Computed values

Crystal; Space group; Theory; Result
BGdRu4Si3; P4/nmm, tetragonal; PBE; volume per atom 14.0 Å3/atom
Cl5OPS; P-1, triclinic; r2SCAN+D4; "theoretical density 2.08 g cm⁻³; energy above the convex hull of competing phases 45 meV atom⁻¹"
Ba5PdSr2; I4/m, tetragonal; r2SCAN; volume per atom 52.9 Å3/atom
perovskite MoNaO3; -; PBE; bulk modulus B 195 GPa